Q: What does DFT (PBEsol) give for an orthorhombic Mg<sub>2</sub>RaS<sub>3</sub>(010) slab in Immm (7.8-Å-thick slab)?
A: The surface energy is 0.51 J m⁻².

Q: What does SOGGA give for cubic Nb<sub>5</sub>Ta<sub>3</sub> in Im-3m?
A: The atomic volume is 17.5 Å³/atom.

Task: estimate the rMS-RPBEl result for the (010) surface of HfSn2SiO8 in Immm (9.8 Å film).
Answer: EA 4.99 eV

Q: What does TM give for a neutral vacant Al site (Va<sub>Al</sub>) (site 1 of 3) in orthorhombic Al<sub>5</sub>Ti in Cmmm (36-atom supercell)?
A: The density of states within about 0.4 eV of the Fermi energy is 0.576 states/eV per atom.

Task: estimate the DFT (PBEsol) result for the (11-20) surface of SrCoSeO6 in P312 (4.9 Å film).
Answer: maximum local spin moment 1.784 μ_B

Q: What does r2SCAN meta-GGA give for a neutral Co-on-Al antisite in CoAl2TeO8 in Cmmm (24-atom cell, from the pure elements) (remark: doubtful)?
A: The energy of formation is 5.08 eV.

Q: What does DFT-LDA give for Mg11PbNb4Ir16 in I4/mmm?
A: The density of states within about 0.4 eV of the Fermi energy is 0.211 states/eV per atom.

Q: What does DFT (PBEsol) give for rhombohedral Co<sub>2</sub>MnFe<sub>6</sub> in R-3?
A: The mixing energy relative to Fe<sub>2</sub>Co and Fe<sub>2</sub>Mn in the P-3m1 structure is 9.703 meV/atom, the Poisson's ratio (Hill) is 0.290, the v<sub>L</sub> (polycrystal) is 6.408 km/s, the aggregate shear-wave velocity V<sub>S</sub> is 3.486 km/s and the Θ<sub>D</sub> (elastic) is 521.7 K.